DFT results

Al7InN8 (space group Cm, #8), interstitial phosphorus atom, an ordered alloy / G0W0 from r2SCAN + r2SCAN relaxation energies (remark: a lower state may be missing; the host's gap may be too narrow; not converged with the cell's size; not checked against measurements) / (0/-) charge transition level above the VBM 3.47 eV
S-substitutional N in freestanding ML 1T-ZrS2 / r2SCAN+rVV10 (remark: a shallow level, mostly set by the cell's size; depends on the cell's size; one charge is never the lowest in HSE06 (negative U); such values missed their lab check) / (0/-) charge transition level above the VBM 0.18 eV / (0/-) charge transition level below the CBM 1.35 eV / CTL (0/-1) w.r.t. vacuum -6.62 eV